DFT results

AlIn₅Sb₃As₃ in P3m1
functional: PET-OMat-S (machine-learned potential)
lowest optical phonon at the zone centre (negative if imaginary): 23.14 cm⁻¹
mean lattice thermal conductivity at 300 K: 5.140 W/(m K)
lattice thermal conductivity across the c axis at 300 K: 5.603 W/(m K)
lattice thermal conductivity along the c axis at 300 K: 4.216 W/(m K)
mean lattice thermal conductivity at 300 K with a single isotope of each element: 5.152 W/(m K)

AlYP₂ in P3m1
functional: vdW-DF2
formation energy: -1.0 eV/atom

chalcopyrite SnZnN₂ in I-42d
functional: r²SCAN
remark: without LO-TO splitting
highest zone-center phonon frequency: 661 cm-1

Co₂MnMg in P4/mmm
functional: r²SCAN
formation energy: 0.1 eV/atom